| formula | space group | system | functional | remark | result |
|---|---|---|---|---|---|
| ReSSe | - | isolated sheet | r2SCAN | doubtful | work function 4.38 eV |
| NaFeN | P63mc | +1% biaxial strain in the (10-10) plane | PBE | - | calculated smallest direct gap 0.644 eV |
| Cs4Ga7V2 | R-3m, #166 | - | PBE | - | formation energy 0.25 eV per atom |
| AlBP2 | C2/m, #12 | - | LDA | - | density of states within about 0.4 eV of the Fermi level 0.086 states/eV per atom |